{"formula": "triclinic ZnIn3PTe4", "sg": "P1", "xc": "DFT (PBEsol)", "hole effective mass (harmonic mean over directions) [m_e]": 0.175}
{"formula": "NaGaS2", "sg": "P-3m1", "xc": "DFT (PBEsol)", "average electron effective mass [m_e]": 0.44}
{"formula": "La2Fe2AlSiC", "sg": "Cm", "xc": "DFT (PBEsol)", "bulk modulus B0 [GPa]": 81}
{"formula": "tetragonal CrMn2Pt", "sg": "P4/mmm", "xc": "DFT (PBEsol)", "remark": "doubtful", "wavenumber of the lowest-lying optical phonon at the Brillouin zone centre (negative if imaginary) [1/cm]": 140.3}
{"formula": "In2PtAg", "sg": "P4/mmm", "xc": "optB88-vdW", "near-Fermi-level density of states (DOS, window half-width ≈ 0.2 eV) [states/eV per atom]": 0.323}
{"formula": "La6Sb2Se3S", "sg": "C2", "xc": "PET-OMat-S (machine-learned potential)", "remark": "without LO-TO splitting", "maximum zone-center phonon frequency (no LO-TO splitting) [1/cm]": 212}
{"formula": "orthorhombic GaSbNAs", "sg": "Pmn2_1", "xc": "r2SCAN+rVV10", "ΔHf [eV/atom]": 0.15}
{"formula": "orthorhombic W2Mo", "sg": "Fmmm", "xc": "HISS", "calculated band gap [eV]": 0.00}
{"formula": "hexagonal ZrPtAl", "sg": "P6_3/mmc", "xc": "SevenNet-0 (machine-learned potential)", "wavenumber of the lowest-lying optical phonon at the Brillouin zone centre (negative if imaginary) [1/cm]": -72.87}
{"formula": "Ga3BN2As2", "sg": "Cm", "xc": "PET-MAD-S 1.6 (machine-learned potential)", "VRH shear modulus G [GPa]": 66.84, "E_Hill [GPa]": 168.1, "Poisson's ratio (Voigt–Reuss–Hill average)": 0.258, "longitudinal wave speed cL in a polycrystal [km s⁻¹]": 6.017, "S-wave velocity of the polycrystalline material [km s⁻¹]": 3.437, "elastic Debye temperature θD [K]": 465.3}
{"formula": "tetragonal NaCa2AsO", "sg": "P4/mmm", "xc": "PET-OMAD-S+D3(BJ) (machine-learned potential)", "remark": "without LO-TO splitting", "maximum zone-center phonon frequency (no LO-TO splitting) [1/cm]": 492}
{"formula": "tetragonal HfRu2B2", "sg": "I4/mmm", "case": "at 4 GPa", "xc": "r2SCAN meta-GGA", "near-Fermi-level density of states (DOS, window half-width ≈ 0.2 eV) [states/eV per atom]": 0.563}
{"formula": "RhPtZnCd", "sg": "Pmmm", "xc": "r2SCAN+D3(BJ)-ATM", "ΔHf [eV/atom]": -0.34}
{"formula": "trigonal LaHfNi2Ge2", "sg": "P-3m1", "case": "on the lattice of LaTiNi2Ge2", "xc": "DFT (PBEsol)", "(ρλ)_c [10⁻¹⁶ Ω m²]": 14.21}
{"formula": "tetragonal strontium orthogermanate", "sg": "I4/mmm", "case": "+1% biaxial strain in the (001) plane", "xc": "vdW-DF3-opt2", "calculated band gap [eV]": 2.67}
{"formula": "orthorhombic ordered Cd0.25Hg0.75S0.5Te0.5", "sg": "Amm2", "xc": "PET-OMAD-S (machine-learned potential)", "ΔHf [eV/atom]": -0.22}